Computed values

C1 Cl6 S1 in P-1, triclinic; r2SCAN+D4; net magnetization: 0.00 μB/atom
mercury thiogallate in I-4, tetragonal; HSEsol; theoretical bandgap energy: 2.66 eV [measured: band gap = 2.84 eV (defect chalcopyrite, 298 K)]
Au1 Cs1 Fe2 O5 in Pmma, orthorhombic; r2SCAN+U; E_form: -1.26 eV/atom
Al1 B6 V2 in R-3m, rhombohedral; r2SCAN; elastic shear modulus: 208 GPa; elastic modulus (E): 483 GPa